Computed values

Crystal, System, Theory, Remark, Result
amorphous In-Ga-Zn oxide (In:Ga:Zn = 3:2:1), "Ga atom (bonded to 4 O; 3.56 Å from the defect) at an O vacancy (charge +2; the missing O was bonded to 1 In and 2 Ga; nearest metals In at 2.3 Å, Ga at 2.3 Å, Ga at 2.4 Å, In at 2.9 Å and In at 3.4 Å)", DFT (r2SCAN), such values missed their lab check; a learned potential made the glass; includes a lasting rearrangement of the glass, ⁷¹Ga QCC (C_Q) -17.6 MHz; asymmetry parameter of the nuclear quadrupole interaction 0.77
amorphous-phase Ga2O3, "Ga atom (bonded to 4 O; 2.82 Å from the defect) at interstitial H (charge -1; as H on metal; nearest metals Ga at 1.5 Å, Ga at 2.2 Å, Ga at 2.7 Å, Ga at 2.8 Å and Ga at 2.9 Å)", HSE06 on r2SCAN geometries, such values missed their lab check; a learned potential made the glass; usually not the lowest form at this charge, ⁷¹Ga QCC (C_Q) -11.4 MHz
Ga-Zn-O in the amorphous phase (Ga:Zn at. ratio 2:1), "Ga atom (bonded to 4 O at 1.80 to 1.95 Å), quenched sample no. 7, free of defects", DFT (r2SCAN), such values missed their lab check; a learned potential made the glass, ⁷¹Ga QCC (C_Q) 20.7 MHz; asymmetry parameter of the nuclear quadrupole interaction 0.57
In-Ga-O in the amorphous phase (In:Ga at. ratio 1:2), "Ga atom (bonded to 5 O; 3.37 Å from the defect) at an O vacancy with one H 4.3 Å away (charge +1; as H on metal; the missing O was bonded to 1 In and 2 Ga; the metals nearest to the vacant site are Ga at 1.9 Å, In at 2.0 Å, Ga at 2.3 Å, In at 2.9 Å and Ga at 3.5 Å)", LAK on r2SCAN geometries, such values missed their lab check; a learned potential made the glass, ⁷¹Ga QCC (C_Q) 14.0 MHz